Calculated properties

Crystal  System  Theory  Remark  Result
CO adsorbed on an amorphous Si₃N₄ surface carrying 4.3 F and 4.3 NH per nm²  molecular adsorbate, areal density 0.86 nm⁻²  ωB97M-V//r²SCAN+rVV10  not checked against measurements; one small patch, and a learned potential made the glass; the surface is metastable, as it has a lower form; at best metastable, as a reacted form is lower in r2SCAN+rVV10  adsorbate binding energy Eb (more negative = stronger binding) -0.27 eV
CO adsorbed on bare amorphous Al2O3  coverage 0.90 per nm², intact  r²SCAN+rVV10  not checked against measurements; one small patch, and a learned potential made the glass  adsorbate binding energy Eb (more negative = stronger binding) -0.66 eV
Br(ads) on Mo₃Si(110) (Si termination, O precoverage 11.8 nm⁻²)  slab cell with a surface area of 1.35 nm²  optB88-vdW//rev-vdW-DF2  the same calculation in rev-vdW-DF2 missed its lab check on clean surfaces; the surface itself rearranges; the layer has a lower arrangement that the search missed  adsorption energy ΔE_ads (exothermic negative) -2.84 eV
InMe3 adsorbed on graphite(0001)  molecular adsorbate, areal density 0.77 nm⁻²  rev-vdW-DF2//r²SCAN+rVV10  not checked against measurements  adsorbate binding energy Eb (more negative = stronger binding) -0.56 eV
SiH2I2 adsorbed on bare AlN(10-10)  coverage 1.08 per nm², intact  HSE06-D3//r²SCAN+rVV10  not checked against measurements; at best metastable, as a reacted form is lower in r2SCAN+rVV10  adsorbate binding energy Eb (more negative = stronger binding) -3.77 eV
ClF3 adsorbed on Si0.5Ge0.5(100)-(2×1), with one Cl on each dimer atom  coverage 0.82 per nm², intact  RPBE-D3//r²SCAN+rVV10  not checked against measurements; one random arrangement of the alloy; at best metastable, as a reacted form is lower in r2SCAN+rVV10  adsorbate binding energy Eb (more negative = stronger binding) -0.20 eV
Al(N(CH3)2)Cl2 adsorbed on Al/Cu-terminated θ-CuAl2(101)  -  optB88-vdW//rev-vdW-DF2  the same calculation in rev-vdW-DF2 missed its lab check  adsorption energy ΔE_ads (exothermic negative) -2.20 eV; formation energy E_f with respect to solid aluminum and gaseous CH₄, NH₃, HCl and H₂ -3.04 eV
atomic F adsorbed on Si-terminated PtSi(011) (axes b < a < c) precovered with 10.1 Si per nm²  1.58 nm² cell  rev-vdW-DF2  this method missed its lab check on clean surfaces  adsorption energy ΔE_ads (exothermic negative) -5.56 eV; change in adsorption energy relative to the clean surface (positive = weaker binding) 0.13 eV